LaCmBr3Cl3 [P-6], 1 + 1 superlattice | PBEsol+SOC | magnetic moment per atom: 0.8 μB/atom
Cr₂Hf [Fd-3m] | DFT-PBEsol | Poisson's ratio (Voigt–Reuss–Hill average): 0.344 | speed of sound (longitudinal, polycrystalline): 5.252 km s⁻¹ | transverse sound velocity vt of the polycrystalline aggregate: 2.560 km s⁻¹ | Debye temperature (elastic): 352.6 K
Zn₂SiGeP₄ [Pm], superlattice with 1/1 periodicity | DFT-HSE06 | DOS within ~0.4 eV of EF: 0.053 states/eV per atom
CrHfZrSe [Amm2], superlattice with 1/1 periodicity | DFT-PBEsol | formation energy per atom: -0.4 eV per atom